DFT-LDA predicts that a neutral Co vacancy (site 1 of 2) in Co3NiSi8 (I4/mmm) (24-atom cell, from the pure elements) has an E_f of 2.9 eV. LDA (VWN) predicts that NaBaIn2GaP4 (P-42m) (remark: doubtful) has an electronic density of states near the Fermi level (within about 0.4 eV) of 0.131 states/eV per atom.